| compound | symmetry | case | functional | result | experimental value |
|---|---|---|---|---|---|
| tetragonal HfScCsO<sub>4</sub> | I-4, tetragonal | - | HSE06 | computed band gap 5.41 eV | - |
| tetragonal Cu<sub>2</sub>MoTi<sub>3</sub>Zr<sub>2</sub> | P4mm, tetragonal | - | r2SCAN+rVV10 | energy above competing phases 23 meV/atom | - |
| RbI7 | R3m | no spin | r2SCAN | density 2.59 g/cm³; cohesive energy 1.54 eV/atom | - |
| Bi6O13 | Imm2 | - | HSE06 | computed band gap 1.88 eV | - |
| orthorhombic Be<sub>3</sub>Cs<sub>2</sub>S<sub>4</sub> | Ibam, orthorhombic | - | PBE | energy of formation -1.10 eV per atom | - |
| monoclinic CrAl<sub>3</sub>O<sub>6</sub> | C2/m, monoclinic | - | r2SCAN+U | energy of formation -3.02 eV per atom | - |
| monoclinic KOs<sub>2</sub>O<sub>6</sub>H | C2, monoclinic | element: Os | r2SCAN+U+V | mean U by linear response in r2SCAN 4.40 eV; mean V to the ligands by linear response in r2SCAN 1.22 eV | - |
| orthorhombic BaOCNI | Pnma, orthorhombic | - | r2SCAN | energy of formation -1.54 eV per atom | - |
| tetragonal ZrThCl<sub>8</sub> | I-4, tetragonal | start: HSE06 | GW (G0W0@HSE06) | computed band gap 5.11 eV | - |
| orthorhombic AlFe<sub>4</sub>Si<sub>5</sub> | Pmma, orthorhombic | - | r2SCAN+rVV10 | net moment 0.00 μB per atom | - |
| trigonal Cs<sub>3</sub>Sb<sub>2</sub>Br<sub>9</sub> | P-3m1, trigonal | - | r2SCAN+rVV10 | energy of formation -1.35 eV per atom | - |
| cotunnite-type SrH<sub>2</sub> | Pnma, orthorhombic | - | an optimally tuned hybrid (PBE-based, with a spin-orbit correction) | computed excess of the least direct gap over the band gap, by the optimally tuned hybrid 0.79 eV | - |
| ZnFe2O2F4 | C2/m | - | r2SCAN+rVV10 | largest atomic moment 3.81 μB; magnetisation 0.59 T; lead of parallel spins over the best other order -208 meV per magnetic atom | - |
| tetragonal CdCa<sub>2</sub>N<sub>2</sub> | I4/mmm, tetragonal | - | r2SCAN+rVV10 | energy of formation -0.73 eV per atom | - |
| monoclinic LiSi<sub>2</sub>N<sub>3</sub> | Cc, monoclinic | - | PBE | density 2.99 g/cm³; energy above competing phases 53 meV/atom; cohesive energy 5.50 eV/atom | - |
| orthorhombic Hg<sub>3</sub>Rb<sub>2</sub>Te<sub>4</sub> | Ibam, orthorhombic | - | PBE | density 6.04 g/cm³; energy above competing phases 12 meV/atom; cohesive energy 1.80 eV/atom | - |
| orthorhombic MnS<sub>2</sub> | Pnnm, orthorhombic | - | r2SCAN+rVV10 | density 3.56 g/cm³; cohesive energy 3.91 eV/atom; states at Fermi level 0.026 per eV per atom | MnS2 (hauerite, Pa-3): density 3.46 g/cm³ (from specific gravity) |
| hexagonal NiLi<sub>2</sub>Si<sub>3</sub> | P6<sub>3</sub>/mmc, hexagonal | - | r2SCAN | net moment 0.00 μB per atom | - |
| orthorhombic Cs<sub>7</sub>Co<sub>2</sub>O<sub>10</sub> | Fmmm, orthorhombic | - | r2SCAN+U | volume 23.3 Å³ per atom | - |
| trigonal Bi<sub>2</sub>O<sub>3</sub> | P-3m1, trigonal | - | PBE | density 9.79 g/cm³; energy above competing phases 82 meV/atom; cohesive energy 4.00 eV/atom | Bi2O3 (P21/c): cohesive energy 3.61 eV per atom (heats of formation); Bi2O3 (bismite, P21/c): density 9 g/cm³ |
| Nb6Co8Be8Al7 | Fm-3m | - | PBEsol | volume 11.8 Å³ per atom | - |
| chalcopyrite CdSiP<sub>2</sub> | - | - | HSE06 | computed least direct gap 2.01 eV | smallest direct gap 2.65 eV (298 K) |
| β-SbO<sub>2</sub> | C2/c, monoclinic | - | PBEsol, quasi-harmonic to first order | mean linear thermal expansion at 300 K by PBEsol 9.5 10⁻⁶/K; mean linear thermal expansion from 300 to 1000 K by PBEsol 11.1 10⁻⁶/K; mean Grüneisen parameter at 300 K by PBEsol 0.88 | - |
| cubic BeMg<sub>3</sub>Po<sub>4</sub> | P-43m, cubic | - | HSEsol | computed least direct gap 1.80 eV; density 5.80 g/cm³; energy above competing phases 35 meV/atom | - |
| chalcopyrite MgSiAs2 | I-42d | - | HSE06 | volume 23.4 Å³ per atom | - |
| CaSO4 | P6422 | - | HSE06 | computed least direct gap 7.60 eV | - |
| tetragonal Ba<sub>2</sub>SiP<sub>4</sub> | I-42d, tetragonal | - | DD-RSH-CAM with spin-orbit coupling | computed excess of the least direct gap over the band gap by DD-RSH-CAM 0.42 eV | - |
| CaRh3Si2 | P6/mmm | - | r2SCAN | net moment 0.00 μB per atom | - |
| orthorhombic Pd<sub>2</sub>Ir<sub>4</sub>Na<sub>3</sub>B<sub>6</sub> | C222, orthorhombic | - | r2SCAN | volume 14.2 Å³ per atom | - |
| trigonal PdCo<sub>5</sub> | P-3m1, trigonal | - | r2SCAN | net moment 1.60 μB per atom | - |
| tetragonal Fe<sub>2</sub>MoNa<sub>4</sub>As<sub>4</sub> | P-42m, tetragonal | - | r2SCAN+rVV10 | largest altermagnetic splitting 0.76 eV; mean altermagnetic splitting 0.118 eV; lead of the best altermagnetic order over the best other -0.9 meV per magnetic atom | - |
| GeO2 | P-3m1 | - | HSE06 | computed least direct gap 5.33 eV | GeO2 (rutile, P42/mnm): band gap 4.68 eV |